First-principles data

gas-phase dissociative electron attachment e⁻ + Cu(OEt) → Cu⁻ + OEt / B2GP-PLYP-D3(BJ)//ωB97X-D3(BJ) (remark: not checked against measurements; a structure keeps a stray imaginary mode) / thermochemical threshold energy at 0 K 1.47 eV
molecule of O₂ occupying an interstice in an amorphous oxide of In and Zn in the atomic ratio 1:5, at a site beside a void where it rests at charge 0 as a triplet O2 molecule, with O bonded to Zn at 2.35 Å, Zn at 2.46 Å, and O bonded to Zn at 2.43 Å / HSE06 (relaxed in HSE06) (remark: a learned potential made the glass; not checked against measurements, and a related check on crystals missed; one site in one model) / transition level below conduction band (0/-2) 0.66 eV / transition level below conduction band (0/-1) 0.74 eV / transition level below conduction band (-1/-2) 0.57 eV
Yb in place of Al at the 180° domain wall on (10-10) in wurtzite AlN, the zigzag inversion boundary IDB*, charge 0, one defect per 93 Å² of wall / PBEsol on r²SCAN+rVV10 geometries (remark: not checked against measurements) / binding energy to the wall (positive if they attract) 0.050 eV / size of its energy difference between the two domains 0.000 eV
Y₂Pd₂In in #127, at the r2SCAN equilibrium geometry / PBEsol + Boltzmann transport with a constant mean free path (remark: the same calculation in r2SCAN missed its lab check; a component's sign depends on the scattering that is assumed) / ordinary weak-field Hall coefficient at 295 K (negative if electron-like) (field along a) 1.83 ×10⁻¹⁰ m³/C / ordinary weak-field Hall coefficient at 295 K (negative if electron-like) (field along c) -4.14 ×10⁻¹⁰ m³/C / ordinary weak-field Hall coefficient at 295 K (negative if electron-like) (averaged over directions) -0.161 ×10⁻¹⁰ m³/C